DFT results

isolated ZrO2(111) slab of 5 cation planes built from the cubic P-43m phase, unpassivated, symmetry enforced by r²SCAN+rVV10 (remark: not checked against measurements; keeps its phase only while its symmetry is held) => surface energy per unit area (mean of both faces) 1.39 J m⁻², ΔE_tot w.r.t. the bulk P21/c phase 480.7 meV per cation, relative energy (vs. this slab's lowest-energy structure found) 13 meV per cation, abs. face-to-face vacuum-level offset 0.07 eV
a free-standing (100) film of 8 cation layers cut from tetragonal (P42/nmc) HfO2, indexed on a 3.6 × 3.6 × 5.2 Å cell, with 1 HCl taken up on each face per 37 Å² cell by r²SCAN+rVV10 (remark: not checked against measurements) => surface energy per unit area (mean of both faces, relative to the crystal and free HCl at 0 K) 0.75 J m⁻², energy above the monoclinic bulk (space group P21/c), with HCl referenced to the free molecule at 0 K 342.1 meV per cation, energy of the parent bulk crystal relative to the bulk monoclinic (P21/c) phase 127.8 meV per cation
unsupported (101) nanosheet comprising 8 cationic layers of t-Hf0.5Zr0.5O2 (P42/nmc), indexed on a 3.6 × 3.6 × 5.2 Å cell, Hf and Zr in alternate planes, in-plane lattice relaxed, with areas as cut, bare by r²SCAN on r²SCAN+rVV10 geometries (remark: not checked against measurements) => surface energy per unit area (mean of both faces) 1.19 J m⁻², ΔE_tot w.r.t. the bulk P21/c phase 324.0 meV per cation, energy of the parent bulk crystal relative to the bulk monoclinic (P21/c) phase 114.1 meV per cation, abs. face-to-face vacuum-level offset 0.25 eV